DFT results

| Formula | Symmetry | Functional | Remark | E$_{form}$ [eV atom⁻¹] | expt. |
|---|---|---|---|---|---|
| AgZn$_2$Al | Pmmn | r2SCAN+rVV10 | - | 0.01 | - |
| CaRhCl6 | R-3m | DFT (PBEsol) | - | -1.20 | - |
| monoclinic Ga$_2$S$_3$ | Cc | DFT (PBEsol) | - | -0.70 | formation enthalpy = -516.3 kJ/mol, or -1.07 eV/atom (298 K) |
| Sr$_2$AuAs | R3m | DFT-LDA | - | -0.84 | - |
| GaSb3SeTe5 | Pm | rev-vdW-DF2 | - | -0.19 | - |
| Rb$_3$NaI$_4$ | Cmmm | SCAN | doubtful: it includes the strain energy of another functional's geometry | -1.74 | - |
| MgZn$_3$S$_4$ | P$\bar{4}$3m | WC | - | -0.92 | - |
| Ca3Sb2S4Te2 | R-3m | rVV10 | - | -1.36 | - |
| TiMoAl$_2$ | Imm2 | MACE-MPA-0 (machine-learned potential) | - | -0.28 | - |
| SrCaS4 | P2/c | MACE-MPA-0 (machine-learned potential) | - | -1.33 | - |
| α-NaFeO2-type SrHfN$_2$ | - | rev-vdW-DF2 | doubtful: it includes the strain energy of another functional's geometry | -1.66 | - |
| Al$_5$C$_3$N | P6$_3$mc | PET-MAD-S 1.6 (machine-learned potential) | - | -0.50 | - |
| Ta2Al3Si | Fmmm | optB88-vdW | - | -0.02 | - |
| Cs$_3$HF$_2$ | P$\bar{3}$m1 | DFT-LDA | - | -2.00 | - |
| In$_3$Al$_2$P$_2$As$_3$ | R3m | r2SCAN meta-GGA | - | -0.46 | - |
| PtRh$_2$ | Cmcm | rSCAN | doubtful: it includes the strain energy of another functional's geometry | 0.05 | - |